Simulation summary

Q: What does r2SCAN give for ScNiGa2 on 6H-SiC(000-1)?
A: The areal energy density of the interface is 1.70 J/m2.

Q: What does r2SCAN+rVV10 give for the Ru(101̄0) [P6₃/mmc]/FeAs₂(010) [Pnnm] interface (remark: this method failed a lab check: work of separation)?
A: The work of separation W_sep is 3.05 J/m2.

Task: estimate the r2SCAN+rVV10 with HSE06 band edges result for Pmc21 AlInN2(110) [wurtzite (10-10)] on Pc Ag2ZnSiO4(010).
Answer: VBO (AlInN₂ relative to Ag₂ZnSiO₄) 0.51 eV and CBO (AlInN₂ relative to Ag₂ZnSiO₄) 0.85 eV

Q: What does r2SCAN+rVV10 with HSE06 band edges give for monolayer ZrSSe stacked on monolayer WSe₂ (remark: this method failed a lab check: barrier for holes)?
A: The VBO (WSe₂ relative to ZrSSe) is 1.024 eV.

Task: estimate the r2SCAN+rVV10 result for Ni(111) on WO3(010) (monoclinic tungsten trioxide structure).
Answer: vertical distance across the interface 1.33 Å

Task: estimate the HSE06+SOC result for the Cd₀.₄₃₇₅Mg₀.₅₆₂₅S₀.₄₃₇₅Se₀.₅₆₂₅/Ga₀.₃₁₂₅In₀.₆₈₇₅As heterojunction, (110) orientation, at the in-plane lattice constant of Cd₀.₁₂₅Mg₀.₈₇₅Se (remark: this method failed a lab check: barrier for electrons).
Answer: CBO (Ga0.3125In0.6875As relative to Cd0.4375Mg0.5625S0.4375Se0.5625) -0.671 eV

Q: What does r2SCAN+rVV10 give for the NbN(100) [Fm3̄m]/HoNiSb(100) [F4̄3m] interface (remark: this method failed a lab check: work of separation)?
A: The work of separation W_sep is 1.86 J/m2.

Task: estimate the r2SCAN result for the LaSi₂/GaAs(110) interface.
Answer: areal energy density of the interface 0.10 J/m2

Task: estimate the r2SCAN+rVV10 result for C2/m MgV2O6(001) on R3m GeTe(11-20).
Answer: work of separation W_sep 0.55 J/m2, shortest distance across the interface 1.81 Å and interface dipole -0.33 eV

Task: estimate the r2SCAN result for the CoSi₂/Si(100) interface, with segregated H.
Answer: areal energy density of the interface 1.17 J/m2

Task: estimate the r2SCAN+rVV10 with HSE06 band edges result for CuS₂(100) [Pa3̄] on BaZrO₃(100) [Pm3̄m] (remark: this method failed a lab check: a barrier's change between two metals on one substrate).
Answer: n-type barrier height 3.56 eV and p-type barrier height 1.12 eV

Q: What does r2SCAN+rVV10 give for the Pd₂Si(112̄1) [P6̄2m]/Rh(111) [Fm3̄m] interface?
A: The work of separation W_sep is 4.17 J/m2, the shortest distance across the interface is 2.32 Å and the contact potential Vc is -0.14 eV.

Task: estimate the HSE06 result for C54-TiSi₂(311) contact on Si(111) with Zr_Ti at the interface (1.3×10¹⁴ atoms/cm²) (remark: the contact is strongly strained; an idealized interface; the same calculation in r2SCAN failed its lab check).
Answer: interface segregation energy relative to bulk C54-TiSi₂ -0.19 eV

Task: estimate the r2SCAN+rVV10 with HSE06 band edges result for LaGa₂(101̄2) [P6/mmm] on Ge(100) [Fd3̄m] (remark: this method failed a lab check: a barrier's change between two metals on one substrate).
Answer: n-type barrier height 0.47 eV and p-type barrier height 0.20 eV

Q: What does r2SCAN+rVV10 give for N-terminated Ti₃AlN(001) (antiperovskite structure) with a Ta(110) overlayer?
A: The work of separation W_sep is 3.72 J/m2, the metal–substrate work of adhesion Wa (not exceeding 2σ_metal) is 3.72 J/m2, the Young's contact angle is 72 deg and the vertical distance across the interface is 2.11 Å.

Task: estimate the r2SCAN+rVV10 result for P213 RuGe(110) on P212121 Ag2GeO3(001).
Answer: work of separation W_sep 2.03 J/m2, shortest distance across the interface 1.83 Å and interface dipole -0.98 eV